Simulation summary

* Sc2Ru3Ni [No. 166]: PET-OMat-S (machine-learned potential) lowest zone-center optical phonon frequency (negative if imaginary) 102.5 cm-1